Calculated properties

Crystal; Symmetry; Functional; Result
Ag5Cu2Pd5; C2/m; r2SCAN; "interband ε2 (0.5 eV) 22; interband ε2 (0.75 eV) 17; interband ε2 (1 eV) 23; interband ε2 (1.25 eV) 24; interband ε2 (1.5 eV) 20; interband ε2 (2 eV) 15"
IrSi2; Fm-3m; r2SCAN; "interband ε2 (3 eV) 4.4; interband ε2 (5 eV) 5.3"